Calculated properties

We ran r2SCAN on Fe3CoPtNi in Amm2 and found that its net magnetization is 1.93 μB per atom.
When the (110) surface of RuRhAl2 in P4/mmm (10.5 Å film) is calculated with PBE (remark: doubtful), the density of states within about 0.2 eV of the Fermi energy is 0.591 states/eV per atom.